DFT results

Task: estimate the DD-RSH-CAM result for an aluminum substitutional on tin in SnGeO2 in P4/nmm (on 1 of 8 sublattice sites).
Answer: calculated largest gap near E_F 0.575 eV, calculated energy separation between the highest filled and lowest empty states 0.519 eV, total magnetic moment per cell 1 μB and largest on-site spin moment 0.081 μB

Q: What does r2SCAN give for PZO(010) in P2_1/c (d_slab = 11.1 Å)?
A: The ionization potential is 5.21 eV.

Q: What does r2SCAN+D3(BJ)-ATM give for a (10-10)-oriented surface of barium ruthenium vanadium oxide BaRuV2O8 in P-3m1 (d_slab = 9.5 Å)?
A: The density of states N(E) averaged over approximately E_F ± 0.2 eV is 0.352 states/eV per atom, the spin polarization near the Fermi level is 60.41 % and the largest on-site spin moment is 0.649 μB.

Task: estimate the HSE06 result for a (100)-oriented surface of potassium titanium fluoride K2TiF5 in Immm (d_slab = 4.0 Å).
Answer: net magnetic moment μ 0.12 μ_B/atom

Q: What does r2SCAN give for dizirconium silicide(100) in I4/mmm (d_slab = 9.7 Å)?
A: The calculated E_gap is 0.00 eV.
When bulk Zr2Si (tetragonal, I4/mcm) is measured, the band gap is 0 eV (metallic, no gap).

Q: What does r2SCAN+SOC give for intermetallic Ti4Ir3 in P6_3/m?
A: The calculated E_gap is 0.00 eV.

Task: estimate the r2SCAN result for a germanium substitutional on gallium (site 2 of 2) in Ga3B4P7 in I-4m2 (6.67% Ge doping).
Answer: lattice constant a 3.446 Å, lattice parameter c 35.44 Å, mean dopant–neighbour distance over the 4 closest atoms 2.300 Å and ΔV_atom/V_atom -0.111 %

Q: What does PET-MAD-S 1.6 (machine-learned potential) give for SnGe4Se4Te in R3m?
A: The volume per atom is 25.6 Å3/atom.

Q: What does PBEsol give for a thin film exposing the (001) face of titanium zinc oxide Ti3Zn2O (approximately 8 Å thick, indexed in the ordered unit cell, with Zr on the outermost Ti sites)?
A: The average nearest-neighbour interatomic distance is 2.178 Å, the out-of-plane distance between the outermost atoms is 8.001 Å and the substituent–host NN distance in the slab is 2.010 Å.

Task: estimate the PET-OMat-S+D3(BJ) (machine-learned potential) result for ScSbS3 in P2_1/m.
Answer: volume per atom 22.5 Å3/atom

Task: estimate the PBEsol result for SnGeSi2O8 in Pm.
Answer: K_0 246 GPa

Q: What does PBEsol give for intermetallic VRh4Pt4(110) in I4/mmm (d_slab = 17.3 Å)?
A: The density of states N(E) averaged over approximately E_F ± 0.2 eV is 0.946 states/eV per atom.

Task: estimate the HSE06+BSE result for a freestanding sheet of SbSeCl in R-3m (1L nanosheet).
Answer: binding energy E_b of the lowest-energy direct exciton 0.656 eV and energy of the lowest optically active exciton 1.844 eV

Task: estimate the HSEsol result for a neutral iron vacancy (site 3 of 5) in iron cobalt boride Fe5Co3B8 in Pm (cell size N_atoms = 32).
Answer: density of states N(E) averaged over approximately E_F ± 0.4 eV 0.249 states/eV per atom, spin polarization near the Fermi level -17.37 %, total magnetic moment per cell 25.46 μB and largest on-site spin moment 2.730 μB

Q: What does WC give for Cs4AuCuAs2 in C2/m?
A: The calculated largest gap near E_F is 0.962 eV and the calculated energy separation between the highest filled and lowest empty states is 0.962 eV.

Task: estimate the r2SCAN result for intermetallic Zr3ScFeCo3 in C2/c.
Answer: net magnetic moment μ 0.32 μ_B/atom